K₂SrIn₇ intermetallic (Cmcm), (100) surface plane, K₂SrIn₇-terminated, with K₂SrIn₇ beneath by r2SCAN => outward displacement of the outermost Sr atoms relative to the slab centre -0.03 Å, outward displacement of the outermost K atoms relative to the slab centre 0.50 Å